Computed values

Formula	Symmetry	System	Method	Remark	Result
the aqueous equilibrium [Ru(C6H4O2)(H2O)4]⁺ + C6H4O2²⁻ ⇌ [Ru(C6H4O2)2(H2O)2]⁻ + 2 H2O	-	ligand, in any protonation state: catecholate	r2SCAN-D4/SMD//B3LYP-D4 with 12 explicit outer waters	the same calculation in ωB97M-V/SMD missed its lab check; the method's mean absolute error on like measurements is 1.9 log units	log10 of the association constant at 25 °C 18.4
wet-etch step in which aqueous HF2⁻ cleaves the SiC or SiCO model cluster Si(OH)3-CH2SiH3 at the Si-C bond	-	associative pathway, 2 additional explicit waters, etchant concentration 1 mol/L	LC-ωPBE-D3(BJ)/SMD//B3LYP-D4	this method missed its lab check; the change with temperature is unreliable	log10 of the per-bond transition state theory rate in s⁻¹ at 80 °C in 1 M etchant -13.0
Ge-H bond scission by HF in GeH(GeH3)2-H (a Ge model cluster) in water	-	1 further explicit water, etchant at 1 mol/L, direct path with no adduct	PBE0-D3(BJ)/SMD//B3LYP-D4	this method missed its lab check; ωB97M-V's barriers for Ge and SiGe are far above those from measured etch rates	Gibbs free energy barrier at 25 °C (largest rise from the reactants or any preceding minimum) 168.4 kJ/mol; log10 of the per-bond transition state theory rate in s⁻¹ at 25 °C in 1 M etchant -16.7
Ge(100)-(2×1), with one H on each dimer atom	-	etch step (*Ge)GeF3 + HF(g) + H2O(g) → *GeH + GeF4(g) + H2O(g) (HF breaking the last Ge-Ge back bond, with H2O as the proton's relay; once the site has reacted with 2 HF), 1.28 nm² cell	rev-vdW-DF2//r2SCAN+rVV10	not checked against measurements; may include the relief of strain in an etched pit	relative energy of the separated products (separated reactants = 0) 0.58 eV; E(adsorbed products) − E(separated reactants) 0.20 eV; energy required to desorb both gaseous products 0.37 eV
aluminium (Al)	Fm-3m	pure shear stress on the (001) plane in the [100] direction	r2SCAN meta-GGA	-	stored elastic energy under 1.4% shear deformation 0.5 meV atom⁻¹; stored elastic energy under 3.5% shear deformation 2.9 meV atom⁻¹; stored elastic energy under 7% shear deformation 11.4 meV atom⁻¹; stored elastic energy under 10.5% shear deformation 25.0 meV atom⁻¹; stored elastic energy under 14% shear deformation 42.4 meV atom⁻¹
the gas-phase reaction Rh(Me-amd)(CO)2 + NH3 → Rh(NH2)(CO)2 + HMe-amd	-	Me-amd: N,N'-dimethylacetamidinato	CCSD(T)//PBE0-D3(BJ)	not checked against measurements	ΔrH(298 K) 138.9 kJ/mol
elemental silicon-I	-	substitutional Fe (Fe_Si), charge +1, spin 3/2, about Cs symmetry, nucleus: Si with 3 Si at 2.35 Å and 1 Fe at 2.43 Å, 2.43 Å from the atom with the most spin	HSE06 hybrid DFT	not fully relaxed; may be spin-contaminated; not a gapped ground state in this method; sensitive to the k-mesh; rough, as it's sensitive to the k-mesh; the isotropic part lacks core polarization	²⁹Si a_iso 43.6 MHz; ²⁹Si anisotropic hyperfine parameter b (with A∥ = a + 2b) 10.2 MHz
gaseous Zr(NEtMe)	-	name: (ethylmethylamido)zirconium	ωB97X-D3(BJ)	a ground state's spin is unsure	ZPE correction 2.998 eV